| Compound | Case | Theory | Remark | Result |
|---|---|---|---|---|
| β-Si3N4(0001) with 6.0 OH and 6.0 NH per nm², carrying the product of O-H* + Ru(tmm)(CO)3 → O-Ru(CO)3(tmm·H)* | reaction Ru(CO)3(tmm·H)* + H2 → Ru(CO)2(tmm·H)(H2)* + CO, at a gas pressure of 10 Pa, in a 1.50 nm² simulation cell | transition-state theory on optB88-vdW//r2SCAN+rVV10 | not checked against measurements; a lower path may exist; the ligand could probably leave far faster unaided; the slab has a lower form | Arrhenius E_a of the reaction from the adsorbed state at 250 °C 1.09 eV; log10 k_fwd (k_fwd in s⁻¹, adsorbed reactant) at 250 °C 3.0; log10 of the reverse rate constant in s⁻¹ at 250 °C 11.7; log10 of the probability of reaction per gas-surface collision at 250 °C -9.6 |
| clean (110) facet of W | reaction Hf(OtBu)4 → C16H35HfO4* + H* (by C-H scission; Hf(OtBu)4 = tetrakis(tert-butoxo)hafnium) at a full inhibitor layer of butanethiol (bound by BuSH → C4H9* + S* + ½ H2; 2.7 per nm²), less one molecule per cell,, at a gas pressure of 10 Pa, in a 1.48 nm² simulation cell | transition-state theory on r2SCAN+rVV10 | not checked against measurements; with estimated vibrations | Arrhenius E_a of the reaction from the adsorbed state at 250 °C 0.58 eV; log10 of the pre-exponential factor for the reaction from the adsorbed state in s⁻¹ at 250 °C 9.7; log10 k_fwd (k_fwd in s⁻¹, adsorbed reactant) at 250 °C 4.2; log10 of the reverse rate constant in s⁻¹ at 250 °C 2.0; log10 of the probability of reaction per gas-surface collision at 250 °C -5.7 |
| model SiOCH: methylated a-SiO2, 2.8 Si-CH3 nm⁻², 1.4 OH nm⁻² | reaction O-H* + Ru(tmm)(CO)3 → O-Ru(CO)3(tmm·H)* (Ru(tmm)(CO)3 = tricarbonyl(trimethylenemethane)ruthenium) at a full inhibitor layer of pivalic acid (bound by tBuCOOH + OH* → C5H9O2* + H2O; 0.7 per nm²), at a gas pressure of 10 Pa, in a 1.45 nm² simulation cell | transition-state theory on optB88-vdW//r2SCAN+rVV10 | not checked against measurements; one patch of a glass that a learned potential made; the slab may have a lower form; with estimated vibrations | Arrhenius E_a of the reaction from the adsorbed state at 250 °C 1.38 eV; log10 k_fwd (k_fwd in s⁻¹, adsorbed reactant) at 250 °C -0.2; log10 of the reverse rate constant in s⁻¹ at 250 °C 3.7; log10(forward TOF / s⁻¹) at 250 °C, without the back reaction -7.4 |
| bare TiN(100) | reaction [C2F3O2]* + MoO2Cl2 → Cl* + [C2F3O2]MoO2Cl* at a full inhibitor layer of CF3COOH (bound by CF3COOH → C2O2F3* + ½ H2; 5.6 per nm²), less one molecule per cell,, 1.78 nm² cell, gas at 10 Pa | transition-state theory on optB88-vdW//r2SCAN+rVV10 | not checked against measurements; an unconfirmed saddle; with estimated vibrations | Arrhenius E_a of the reaction from the adsorbed state at 400 °C 3.10 eV; log10 k_fwd (k_fwd in s⁻¹, adsorbed reactant) at 400 °C -10.0; log10 of the reverse rate constant in s⁻¹ at 400 °C 7.6; log10(forward TOF / s⁻¹) at 400 °C, without the back reaction -12.6 |
| non-crystalline Al2O3 with 7.2 surface OH groups per square nanometer | reaction [C4H10O3P]* + Ru(tmm)(CO)3 → [C4H10O3P]Ru(tmm)(CO)2* + CO (Ru(tmm)(CO)3 = tricarbonyl(trimethylenemethane)ruthenium) at a full inhibitor layer of butylphosphonic acid (bound by BuPO3H2 + OH* → PC4H10O3* + H2O; 5.4 per nm²), less one molecule per cell,, at a gas pressure of 10 Pa, in a 1.11 nm² simulation cell | transition-state theory on ωB97M-V//r2SCAN+rVV10 | not checked against measurements; one patch of a glass that a learned potential made; the reference layer relaxed to a lower form; the slab has a lower form; with estimated vibrations | Arrhenius E_a of the reaction from the adsorbed state at 250 °C 1.47 eV; log10 k_fwd (k_fwd in s⁻¹, adsorbed reactant) at 250 °C -2.2; log10 of the reverse rate constant in s⁻¹ at 250 °C 9.7; Arrhenius-form activation energy for release of the gaseous product from the surface at 250 °C 0.30 eV; lg(k_des/s⁻¹) for gaseous product desorption, T = 250 °C 12.2; log10 of the probability of reaction per gas-surface collision at 250 °C -14.6 |
| clean (0001) facet of Ru | reaction Hf(NMe2)4 → C8H23HfN4* + H* (by C-H scission; Hf(NMe2)4 = tetrakis(dimethylamido)hafnium) at a full inhibitor layer of iodoethane (bound by EtI → C2H4* + I* + ½ H2; 2.5 per nm²), at a gas pressure of 10 Pa, in a 1.57 nm² simulation cell | transition-state theory on optB88-vdW//r2SCAN+rVV10 | not checked against measurements; with estimated vibrations | Arrhenius E_a of the reaction from the adsorbed state at 250 °C 0.65 eV; log10 k_fwd (k_fwd in s⁻¹, adsorbed reactant) at 250 °C 2.4; log10 of the reverse rate constant in s⁻¹ at 250 °C 10.9; log10 of the probability of reaction per gas-surface collision at 250 °C -7.4 |
| non-crystalline HfO2 with 6.7 surface OH groups per square nanometer | reaction O-H* + HfCl4 → O-HfCl3* + HCl at a full inhibitor layer of hexanethiol (bound by HexSH + OH* → C6H13S* + H2O; 4.2 per nm²), less one molecule per cell,, at a gas pressure of 10 Pa, in a 1.19 nm² simulation cell | transition-state theory on HSE06-D3(BJ)//r2SCAN+rVV10 | not checked against measurements; a higher saddle may lie on the way; an unconfirmed saddle; one patch of a glass that a learned potential made; with estimated vibrations | Arrhenius E_a of the reaction from the adsorbed state at 250 °C 0.81 eV; log10 k_fwd (k_fwd in s⁻¹, adsorbed reactant) at 250 °C 5.4; log10 of the reverse rate constant in s⁻¹ at 250 °C 9.4; log10 of the probability of reaction per gas-surface collision at 250 °C 0.0 |
| clean (111) facet of Cu | reaction Hthd → thd* + H* (by O-H scission; Hthd = 2,2,6,6-tetramethyl-3,5-heptanedione (enol)), at a gas pressure of 10 Pa, in a 1.48 nm² simulation cell | transition-state theory on r2SCAN+rVV10 | this method missed its lab check on sticking probabilities | Arrhenius E_a of the reaction from the adsorbed state at 250 °C 0.88 eV; log10 of the pre-exponential factor for the reaction from the adsorbed state in s⁻¹ at 250 °C 13.2; log10 k_fwd (k_fwd in s⁻¹, adsorbed reactant) at 250 °C 4.7; log10 of the reverse rate constant in s⁻¹ at 250 °C 1.2; log10 of the probability of reaction per gas-surface collision at 250 °C -3.3 |